DFT results

Lu$_{3}$Y$_{2}$GaN$_{6}$ (P$\bar{6}$m2, No. 187); GGA-PBEsol; harmonic mean of the directional hole effective masses 0.290 m0; G$_{Hill}$ 52.84 GPa; aggregate Young's modulus Y (VRH) 141.3 GPa; c$_{11}$ 185.7 GPa; c$_{12}$ 148.6 GPa
zincblende mercury telluride, biaxially strained by -4.5% in the (001) plane, cell otherwise fixed; GGA-PBEsol; E$_{strained}$ − E$_{unstrained}$ 46.06 meV atom⁻¹; half-trace of the in-plane stress tensor (compression negative) -5.098 GPa